Crystal & Symmetry & System & Functional & Remark & E$_f$ [eV] \\
\hline
perovskite potassium trifluoromagnesate & - & V$_{\mathrm{Mg}}$ (q = 0) center, 40-atom supercell, referenced to the pure elements & PBE+D3(BJ) & doubtful: it includes the strain energy of another functional's geometry & 12.94 \\
trigonal Mg$_4$Ta$_2$Se$_9$ & P-3c1 & O$_{\mathrm{i}}$ (q = 0) center, 30-atom supercell, referenced to the pure elements & LAK & doubtful: it includes the strain energy of another functional's geometry & -1.71 \\
tetragonal CoNi$_2$S$_4$ & I4$_1$/amd & Ni$_{\mathrm{Co}}$ (q = 0) center, 28-atom supercell, referenced to the pure elements & PW91 & doubtful: it includes the strain energy of another functional's geometry & 0.06 \\
CsRbFCl & P4mm & neutral Cl vacancy, 32-atom cell, from the pure elements & PBE & - & 4.35 \\
rhombohedral NaLiNb$_2$O$_6$ & R3 & Nb$_{\mathrm{Na}}$ (q = 0) center, 40-atom supercell, referenced to the pure elements & r2SCAN & - & 2.32 \\
SrAg4CdO4 & C2 & neutral Ag vacancy (site 2 of 2), 30-atom cell, from the pure elements & r2SCAN & doubtful: it includes the strain energy of another functional's geometry & 1.23 \\
monoclinic HfZrTa$_2$S$_8$ & P2/m & V$_{\mathrm{S}}$ (q = 0) center (next to 2 Hf and 1 Ta), 24-atom supercell, referenced to the pure elements & PBE+D3(BJ) & - & 4.00 \\
trigonal Cu$_2$GaInO$_4$ & P-3m1 & Ga$_{\mathrm{Cu}}$ (q = 0) center, 32-atom supercell, referenced to the pure elements & r2SCAN & - & 0.18 \\
ε-InSe & P-6m2 & neutral O interstitial, 32-atom cell, In-rich & r2SCAN & doubtful: it includes the strain energy of another functional's geometry & -1.72 \\
MgZnSn2O6 & R3 & neutral Sn-on-Zn antisite, 40-atom cell, from the pure elements & PBE & doubtful: it includes the strain energy of another functional's geometry & 2.59 \\
rhombohedral Li$_2$GeTeO$_6$ & R3 & V$_{\mathrm{Ge}}$ (q = 0) center, 40-atom supercell, referenced to the pure elements & PBE & - & 10.52 \\
rock-salt hafnium(III) nitride & Fm-3m & O$_{\mathrm{i}}$ (q = 0) center, nitrogen-rich, 32 atoms/cell & SevenNet-l3i5 (machine-learned potential) & - & -0.66 \\